{"formula": "chalcopyrite ZnSiAs2", "sg": "I-42d", "xc": "AMSET (on r2SCAN's bands)", "mobility of electrons in the cell [cm²/(V s)]": 549.3, "mobility of holes in the cell [cm²/(V s)]": 489.9}
{"formula": "monoclinic In2TeS2", "sg": "Cc, monoclinic", "case": "light: lamp, lifetime: 1, gap: HSE06, bands: semilocal", "xc": "AMSET (on r2SCAN's bands)", "mobility of electrons in the cell [cm²/(V s)]": 121.3, "mobility of holes in the cell [cm²/(V s)]": 8.3}